DFT results

When tetragonal Pt$_{5}$RuZn$_{4}$ (#123) is calculated with r2SCAN meta-GGA, the enthalpy of formation is -0.35 eV per atom.

When monoclinic Pd$_{5}$PtC$_{2}$ (#5) is calculated with HSE06 hybrid DFT, the enthalpy of formation is 0.09 eV per atom.

We ran r2SCAN meta-GGA on RbNaPb2Bi2 (P3m1) and found that its enthalpy of formation is -0.31 eV per atom.

When FeNbO3 (R-3c) is calculated with DFT-LDA (remark: doubtful: it includes the strain energy of another functional's geometry), the enthalpy of formation is -2.10 eV per atom.

We ran HSE06 hybrid DFT on Ag2AuIn4 (C2/m) (remark: doubtful: it includes the strain energy of another functional's geometry) and found that its enthalpy of formation is -0.07 eV per atom.

When Ta2TiVO8 (Cmmm) is calculated with GGA-PBEsol, the enthalpy of formation is -2.79 eV per atom.

We ran r2SCAN meta-GGA on Pt3In7 (Im-3m) and found that its enthalpy of formation is -0.53 eV per atom.

When C2H4P4 (Cc) is calculated with PET-OMAD-S (machine-learned potential) (remark: doubtful: it includes the strain energy of another functional's geometry), the enthalpy of formation is 0.14 eV per atom.

When Ag2Cu5 (I4/mmm) (started as I4/mmm) is calculated with GGA-PBEsol, the enthalpy of formation is 0.05 eV per atom.

When Zn2Cd4Se3Te3 (Cm) is calculated with optB88-vdW (remark: doubtful: it includes the strain energy of another functional's geometry), the enthalpy of formation is -0.49 eV per atom.

When monoclinic ordered Ni$_{2}$In$_{0.5}$Ga$_{2.5}$ (#8) is calculated with r2SCAN meta-GGA (remark: doubtful: it includes the strain energy of another functional's geometry), the enthalpy of formation is -0.39 eV per atom.

We ran AM05 on tetragonal Ba$_{2}$CaReO$_{6}$ (remark: doubtful: it includes the strain energy of another functional's geometry) and found that its enthalpy of formation is -2.64 eV per atom.

When trigonal RhPt$_{4}$Ag$_{3}$ (#156) is calculated with MS-B86bl (remark: doubtful: it includes the strain energy of another functional's geometry), the enthalpy of formation is 0.08 eV per atom.

We ran r2SCAN meta-GGA on Cd6Se5Te (P-3m1) and found that its enthalpy of formation is -0.59 eV per atom.

When tetragonal Mn$_{5}$Fe$_{4}$Ni (#123) is calculated with GGA-PBEsol, the enthalpy of formation is 0.09 eV per atom.

We ran r2SCAN meta-GGA on MnCdGe2As4 (I-4) and found that its enthalpy of formation is -0.17 eV per atom.

When orthorhombic SrAg$_{2}$GeS$_{4}$ (#31) is calculated with PET-OMat-S+D3(BJ) (machine-learned potential) (remark: doubtful: it relaxed to a cell whose proportions differ from the given one's by over 8%), the enthalpy of formation is -0.79 eV per atom.

When Co5Ni (Cmmm) is calculated with r2SCAN meta-GGA, the enthalpy of formation is -0.02 eV per atom.

We ran r2SCAN meta-GGA on trigonal LaInWO$_{6}$ (#149) and found that its enthalpy of formation is -2.64 eV per atom.

When trigonal NaSrSbCl$_{6}$ (#149) is calculated with GGA-PBEsol, the enthalpy of formation is -1.63 eV per atom.

We ran r2SCAN meta-GGA on monoclinic MgCu$_{2}$SiTe$_{3}$S (#7) and found that its enthalpy of formation is -0.44 eV per atom.

When La2Ag2Cu (C2/m) is calculated with r2SCAN meta-GGA, the enthalpy of formation is -0.23 eV per atom.

We ran GGA-PBEsol on cubic NbFe$_{3}$ (#221) and found that its enthalpy of formation is -0.03 eV per atom.

We ran PET-OMat-S (machine-learned potential) on orthorhombic NbAu$_{2}$ (#71) and found that its enthalpy of formation is -0.13 eV per atom.

When La4Au3Li (Pmm2) is calculated with vdW-DF-cx (remark: doubtful: it includes the strain energy of another functional's geometry), the enthalpy of formation is -0.51 eV per atom.

When rhombohedral Pd$_{3}$Te$_{8}$ (#148) is calculated with MS0, the enthalpy of formation is -0.32 eV per atom.

When rhombohedral Al$_{7}$NP$_{6}$ (#160) is calculated with r2SCAN meta-GGA, the enthalpy of formation is -0.71 eV per atom.

We ran RPA@r2SCAN on trigonal Sc$_{2}$TiP$_{3}$ (#164) and found that its enthalpy of formation is -1.46 eV per atom.

We ran MACE-MPA-0 (machine-learned potential) on trigonal Pb$_{5}$MgSe$_{3}$Te$_{3}$ (#156) and found that its enthalpy of formation is -0.57 eV per atom.

We ran PET-OMat-S+D3(BJ) (machine-learned potential) on trigonal Sr$_{2}$TeI$_{2}$ (#164) and found that its enthalpy of formation is -1.92 eV per atom.

We ran r2SCAN-L on NiCr2TiO6 (R3) (remark: doubtful: it includes the strain energy of another functional's geometry) and found that its enthalpy of formation is -2.31 eV per atom.

When tetragonal Ni$_{6}$IrCo (#123) is calculated with r2SCAN-L (remark: doubtful: it includes the strain energy of another functional's geometry), the enthalpy of formation is 0.04 eV per atom.